Computed values

According to r²SCAN, the YMg10Ag2(010) surface (space group Fmmm) (half a layer of Ag termination above 2 Mg) has a mean of the two principal surface stresses (tension positive) of -0.2 N/m.
According to r²SCAN, the Ir2B3(0001) surface (space group P63/mmc) (half a layer of B termination above Ir) has a mean of the two principal surface stresses (tension positive) of -2.2 N/m.